Task: estimate the hybrid DFT (HSE06) result for interstitial O near the interface of SiO2 on Si(001) under 1.5% biaxial compression (on the a-SiO₂ side, 6.0 Å from interface 1, bonds to Si: 2 at charge 0, 2 at charge -2) (remark: one site in one model; the defect moves or rebonds away from this site).
Answer: total spin magnetisation in charge state 0 0.00 Bohr magnetons, shortest interatomic distance from the O atom to a bonded neighbour, Si, charge state 0 1.615 angstrom and IAO partial charge on O (charge state 0) -0.93 e

Task: estimate the r2SCAN + T-matrix and Boltzmann transport result for a lanthanum atom occupying a gallium lattice site (LaGa) in wurtzite gallium nitride (space group P6₃mc, hexagonal) (defect conc. 1E20/cm³, charge 0) (remark: this method missed its lab check).
Answer: mean defect scattering rate of 1 THz phonons 0.41 ns⁻¹, mean defect scattering rate of 1.5 THz phonons 3.4 ns⁻¹, mean defect scattering rate of 2 THz phonons 32 ns⁻¹, mean defect scattering rate of 3 THz phonons 160 ns⁻¹, mean defect scattering rate of 4 THz phonons 60 ns⁻¹ and mean defect scattering rate of 6 THz phonons 48 ns⁻¹

Q: What does r2SCAN ΔSCF on r2SCAN+rVV10 geometries give for a C atom (in CH3; bonded to 3 H, and to Al of the surface) of reacted InMe3 (split into C2H6In (on O) and CH3 (on Al)) on amorphous Al₂O₃ surface with OH at an areal density of 7.2 nm⁻² (surface coverage 0.90 nm⁻²) (remark: not checked against measurements; one small patch, and a learned potential made the glass; the surface is metastable, as it has a lower form; other products may be lower)?
A: The chemical shift ΔEb of the C 1s core level relative to C with 3 H and one In as bonded neighbours in an isolated In(CH3)3 molecule is -1.50 eV, the initial-state part of the C 1s shift (relative to C bonded to 3 H and In in gaseous InMe3) is -1.01 eV and the final-state (screening) part of the C 1s shift (relative to C bonded to 3 H and In in gaseous InMe3) is -0.49 eV.

Task: estimate the hybrid DFT (HSE06) result for Cl on C's site in 4H-SiC (space group P63mc) (in its lowest form at each charge) (remark: not checked against measurements).
Answer: defect relaxation volume in charge state +3 at EF = E_VBM 10.0 Å3, relaxation volume ΔV_rel of the +3 charge state, Fermi energy at the conduction band edge 11.2 Å3, rate of change of the formation energy with equibiaxial tensile strain in (001), charge +3, Fermi level at the top of the valence band -379 meV/% and strain derivative of the defect formation energy under uniaxial tension along [100], charge state +3, Fermi level at the VBM -150 meV/%

Q: What does DFT-PBEsol give for RP-phase Sr₃Sn₂O₇ (Cmc21 symmetry, no applied stress, a ≤ b in the frame of the ideal RP cell) (remark: the same calculation in r2SCAN+rVV10 missed its lab check)?
A: The soft-mode frequency (E ∥ a) is 137 1/cm, the soft-mode frequency ωs in the b direction is 137 1/cm, the frequency of the c-polarised soft phonon is 153 1/cm, the soft-mode fraction of the ionic dielectric constant along a is 0.19, the soft-mode dielectric strength normalised to the sum over all polar phonons (E ∥ b) is 0.19 and the c-axis soft-mode contribution normalized to the c-axis ionic dielectric constant is 0.17.

Q: What does LAK ΔSCF on r2SCAN geometries give for an O atom (of a hydroxyl; neighbours Ga at 1.97 Å (which has 5 O), In at 2.14 Å (5 O); H at 0.987 Å; 0.99 Å from the defect) at an O vacancy holding two H (charge +2; as one H on metal and a hydroxyl; the missing O was bonded to 3 In and 1 Zn; nearest metals In at 2.1 Å, In at 2.1 Å, In at 2.6 Å, Zn at 2.7 Å and Ga at 3.2 Å) in InGaZnO₄ quenched into the amorphous state at 3 K ps⁻¹ (remark: a learned potential made the glass; without the cell's charged background, about 0.2 eV higher per unit of positive charge)?
A: The ΔEB(O 1s) with respect to the pristine-film O average is 1.30 eV.

Task: estimate the PBEsol + Boltzmann transport with a constant relaxation time result for Y₂Ni₁₂P₇ (space group P-6, hexagonal) (DFT-r2SCAN optimised crystal structure) (remark: the same calculation in r2SCAN missed its lab check on Hall coefficients for a constant mean free path; so anisotropic that a polycrystal's value can lie far from the mean).
Answer: ordinary low-field Hall coefficient RH for B ∥ a at 295 K (negative for electrons) 2.01 ×10⁻¹⁰ m³/C, weak-field ordinary Hall constant at 295 K for a c-axis field (positive if hole-like) 7.35 ×10⁻¹⁰ m³/C and orientationally averaged weak-field ordinary Hall coefficient at 295 K 3.79 ×10⁻¹⁰ m³/C

Q: What does transition-state theory on ωB97M-V//r2SCAN+rVV10 give for the reaction [C4H10O3P]H* + Hf(MeCp)2Me(OMe) → [C4H10O3P]Hf(MeCp)2(OMe)* + CH4 (Hf(MeCp)2Me(OMe) = methoxo(methyl)bis(methylcyclopentadienyl)hafnium) at a full inhibitor layer of butylphosphonic acid (bound by BuPO3H2 + OH* → PC4H10O3* + H2O; 3.3 per nm²) on a-HfO₂ slab with 6.7 surface OH per nm² (in-plane cell area 1.19 nm², pressure of the gas 10 Pa) (remark: not checked against measurements; one patch of a glass that a learned potential made; other bonds change too; with estimated vibrations)?
A: The log10 of the reverse rate constant in s⁻¹ at 250 °C is 1.1.

Q: What does DD-PBE0 on HSE06 geometries give for a missing zirconium atom (VZr) in HZO (HfZrO₄) (space group Pc, monoclinic) (polar orthorhombic phase, Hf and Zr in alternate (001) planes, charge -1, spin 1/2, about C1 symmetry, nucleus: Hf with 7 O at 2.05 to 2.32 Å, 4.18 Å from the atom with the most spin) (remark: the state is in doubt)?
A: The Voronoi atomic spin population ρ is 0.000 electrons.

Q: What does r2SCAN on HSE06 geometries give for the carbon-fluorine pair (CSi–FO) in quartz (silica) (space group P3₂21, trigonal) (charge 0, spin 1/2, about C1 symmetry, nucleus: O with 1 C at 1.37 Å and 1 Si at 1.64 Å, 1.37 Å from the atom with the most spin) (remark: in a test radical the isotropic part was over 25% off the all-electron value)?
A: The isotropic part of the ¹⁷O hyperfine tensor is -16.0 MHz and the A_dip(¹⁷O) (A∥ = A_iso + 2A_dip) is -17.4 MHz.

Q: What does B2GP-PLYP-D3(BJ)//ωB97X-D3(BJ) give for the unimolecular decomposition of BBr₂I(g) to BBr₂(g) and I(g) (remark: not checked against measurements)?
A: The bond dissociation energy (BDE) at 0 K is 3.38 eV.

Task: estimate the rev-vdW-DF2 result for the (100) surface of Rh2Si (space group Pnma) (outer planes as cut: Si/Si/Rh/Rh at depths of 0.0/0.3/0.7/1.4 Å, axes: 5.5 × 3.9 × 7.4 Å) (remark: not checked against measurements).
Answer: surface energy (at mid-range chemical potentials) 2.23 J/m^2, surface energy (Si-poor limit) 2.49 J/m^2 and surface energy (Si-rich limit) 1.97 J/m^2

Q: What does rev-vdW-DF2 on r2SCAN+rVV10 geometries give for free-standing monolayer 1T-PtSe₂ with one Pt vacancy and one adsorbed W atom (remark: the same calculation in r2SCAN+rVV10 missed its lab check; may not be converged; the atom pulls one of the sheet's from its place; a much deeper state that heals the lattice may be missing)?
A: The binding energy at the most stable site, relative to the free atom (positive = bound) is 10.27 eV.

Task: estimate the DFT (r2SCAN) result for an extra Na atom in amorphous InGaZnO4 (charge +1, mean over cells) (remark: not checked against measurements; a learned potential made the glass).
Answer: energy barrier to migrate 10 Å from the most stable site 2.02 eV

Task: estimate the DFT (r2SCAN) result for an O atom (bonded to 3 Ga; 3.22 Å from the defect) at an O vacancy holding two H (charge +2; as one H on metal and a hydroxyl; the missing O was bonded to 3 Ga; nearest metals Ga at 1.8 Å, Ga at 1.9 Å, Ga at 2.2 Å, Ga at 2.8 Å and Ga at 2.9 Å) in am-Ga₂O₃ (remark: such values missed their lab check; a learned potential made the glass).
Answer: ¹⁷O quadrupolar coupling constant C_Q 5.13 MHz and ηQ 0.39

Task: estimate the r2SCAN+rVV10 result for monoclinic P21/c HfO₂ doped with 6.25% Si on the cation sites (epitaxial constraint: polar phase (001), biaxial strain -3%, orientation of lowest energy for this phase, 1 SQS, Hf₃₀Si₂O₆₄).
Answer: average Bader charge per Si atom 3.30 e, average Bader charge per Hf atom 2.71 e and average Bader charge per O atom -1.37 e

Q: What does CCSD(T)//PBE0-D3(BJ) give for the gas-phase reaction SiMe3(OEt) + NH3 → SiMe2(NH2)(OEt) + CH4?
A: The reaction enthalpy at 298 K is -67.6 kJ/mol.

Q: What does scalar-relativistic ωB97M-V give for a neutral Fe atom interacting with a neutral Tl atom in vacuum (lowest state found, E(AB) − E(A) − E(B)) (remark: not checked against measurements; lacks spin-orbit coupling, which matters here)?
A: The pair potential V(r) at r = 1 Å is 183.1 eV, the pair potential V(r) at r = 1.1 Å is 119.3 eV, the pair potential V(r) at r = 1.2 Å is 79.20 eV, the pair potential V(r) at r = 1.3 Å is 53.02 eV, the pair potential V(r) at r = 1.4 Å is 35.19 eV and the pair potential V(r) at r = 1.5 Å is 23.09 eV.

Task: estimate the rev-vdW-DF2 result for CHCHC* → CHC* + CH* on Rh(111) precovered with 7.9 O atoms/nm² (periodic surface cell of 1.01 square nanometres) (remark: not checked against measurements; the layer rearranges into a higher form than its reference, and a lower one may exist; the search may have missed a lower arrangement of the layer).
Answer: reaction energy relative to isolated adsorbed species, without coadsorbate interactions 0.46 eV

Task: estimate the RPBE at r2SCAN's lattice result for the fluorine-hydrogen pair (F_O–Hᵢ) in anatase titanium dioxide (charge +2, C1 but nearly Cs symmetry, local vibrational mode: the highest of 2, mainly a stretch of O-H) (remark: the defect's name may not fit its relaxed structure).
Answer: ν_harm 3503 1/cm

Task: estimate the rev-vdW-DF2 result for the reaction IrCl(CO)* → Ir(CO)* + Cl* on Al/Ir-terminated IrAl(110) (remark: this method missed its lab check).
Answer: barrier height from the adsorbed reactant to the transition state 0.54 eV

Q: What does DD-PBE0 on r2SCAN+rVV10 geometries give for an anatase cell of 8 TiO₂ units in which erbium replaces 1 of the titanium atoms and fluorine replaces 1 of the oxygen atoms (lowest arrangement found, stress-free, space group Cmm2) (remark: not checked against measurements; 4f levels left out)?
A: The theoretical VBM–CBM gap is 3.66 eV.

Task: estimate the transition-state theory on r2SCAN+rVV10 result for the reaction Mo(cht)(CO)3 → Mo(cht)(CO)2* + CO* (Mo(cht)(CO)3 = tricarbonyl(cycloheptatriene)molybdenum) at a full inhibitor layer of pyridine (bound by pyridine → C5H4N* + ½ H2; 4.6 per nm²), less one molecule per cell, on bare molybdenum(110) (in-plane cell area 1.54 nm², pressure of the gas 10 Pa) (remark: not checked against measurements; from a constrained structure, not a true saddle; the inhibitors move aside, over an unknown barrier; the top may be a constrained point on the way into the layer; with estimated vibrations).
Answer: Arrhenius activation energy of the reaction from the adsorbed state at 250 °C 1.29 eV, log10(A / s⁻¹) for the reaction from the adsorbed state at 250 °C 10.7, log10 k_fwd (k_fwd in s⁻¹, adsorbed reactant) at 250 °C -1.8 and log10 γ (γ = reaction probability per collision) at 250 °C -12.7

Q: What does HISS give for an O vacancy near the interface of amorphous Al2O3 on amorphous InGa3Zn2O8 (1.6 Å into the amorphous InGa3Zn2O8 from interface 2, at a site bonded to 1 Ga + 2 Zn, Fermi level at the VBM of amorphous InGa3Zn2O8, against O2 molecules) (remark: one site in one model; includes a wider rearrangement of the stack; a lower structure may be missing; not checked against measurements)?
A: The ΔEf, charge state +2 is -4.73 eV.

Q: What does transition-state theory on optB88-vdW//r2SCAN+rVV10 give for dicarbonyl(methylcyclopentadienyl)(nitrosyl)molybdenum adsorbed on AlN(0001), with NH2 on three in four of the top Al atoms and NH3 on the rest (1.00 nm² cell) (remark: not checked against measurements; the polar slab has an unscreened field)?
A: The Arrhenius E_des for intact molecular desorption at 250 °C is 0.72 eV, the log10(k_des/s⁻¹) for molecular desorption at 150 °C is 9.2, the log10(k_des/s⁻¹) for molecular desorption at 250 °C is 10.8, the log10(k_des/s⁻¹) for molecular desorption at 350 °C is 11.9 and the log10(k_des/s⁻¹) for molecular desorption at 450 °C is 12.7.

Task: estimate the hybrid DFT (HSE06) result for normal O site near the interface of an amorphous HfO₂ film on amorphous InGaZnO₄ (4.0 Å into the amorphous InGaZnO4 from interface 1, total charge +1, reaction: O-H → H on another O, sought towards the channel's middle) (remark: one path at one site in one model; an end point may not be fully relaxed; may include a change elsewhere in the stack; not checked against measurements).
Answer: reverse barrier 0.42 eV

Q: What does r2SCAN with a full core hole give for an O atom (of a hydroxyl; neighbours Zn at 1.97 Å (which has 5 O), In at 2.31 Å (5 O), In at 2.34 Å (5 O); H at 0.998 Å; 1.0 Å from the defect) at interstitial H (charge +1; as a hydroxyl; nearest metals Zn at 2.3 Å, Zn at 2.3 Å, In at 2.6 Å, In at 2.9 Å and In at 3.0 Å) in In-Ga-Zn oxide (amorphous, 3:1:2 metal atomic ratio) (remark: such values missed their lab check; a learned potential made the glass)?
A: The change in oxygen K-edge X-ray absorption onset energy from that of the same atom without the defect is 1.63 eV and the ΔE_centroid (O K-edge XAS, relative to the same atom without the defect) is 1.04 eV.

Q: What does harmonic transition-state theory on optB88-vdW//rev-vdW-DF2 give for the surface reaction CH₃NCO_ads → CH₃N_ads + CO_ads over Ru(10-11) (remark: the same calculation in rev-vdW-DF2 missed its lab check on barriers)?
A: The lg(k_fwd/s⁻¹) at 200 °C is 9.1, the lg(k_fwd/s⁻¹) at 300 °C is 9.8, the lg(k_fwd/s⁻¹) at 400 °C is 10.4, the log10 kb (s⁻¹ per site, unit coverages) at 300 °C is -1.1 and the log10 of the reaction probability per gas-surface collision at 300 °C is 0.0.

Q: What does r2SCAN + T-matrix and Boltzmann transport give for a niobium atom occupying a zinc lattice site (NbZn) in zincite (zinc oxide) (charge state +3, free-carrier scattering neglected, defect concentration 1 × 10²⁰ cm⁻³, directionally averaged) (remark: this method missed its lab check on dopants that give free carriers; the defect's scattering is probably a little low; the change in the bonds probably reaches beyond the atoms calculated)?
A: The loss of lattice thermal conductivity (LTC) at 300 K is 52 % and the defect-induced thermal resistivity at 300 K is 22 m K/kW.

Task: estimate the transition-state theory on RPBE//r2SCAN+rVV10 result for the reaction AsH3(g) → AsH2* + H* (dissociative adsorption; AsH2 goes to the Ga atom and H to the Ge atom) at the two atoms of one dimer (bare Ge and bare Ga) on clean germanium (001) surface with a 2×1 reconstruction (2.56 nm² simulation cell) (remark: r2SCAN+rVV10 missed its lab check on barriers; a higher saddle may lie on the way).
Answer: log₁₀ of the rate of crossing the barrier from the gas, per free site, in s⁻¹, at p = 1 Torr and T = 300 °C -0.6, log₁₀ of the rate of crossing the barrier from the gas, per free site, in s⁻¹, at p = 1 Torr and T = 400 °C -0.1 and log₁₀ of the rate of crossing the barrier from the gas, per free site, in s⁻¹, at p = 1 Torr and T = 500 °C 0.4

Task: estimate the r2SCAN on HSE06 geometries result for tungsten at a substitutional site (WSi) in silicon-I (charge 0, spin 1, about Td symmetry, nucleus: W with 4 Si at 2.44 to 2.45 Å, part of the defect and with the most spin).
Answer: Voronoi atomic spin population ρ 1.526 electrons

Task: estimate the HSE06 on r2SCAN+rVV10 geometries result for Mg in place of Al at the 180° domain wall on (21-30) in wurtzite AlN (an IDB* with a kink every 2½ cells, whose step moves those kinks, charge -1, one defect per 123 Å² of wall) (remark: not checked against measurements).
Answer: barrier to domain-wall motion in the defect-free reference, same wall area 1.497 eV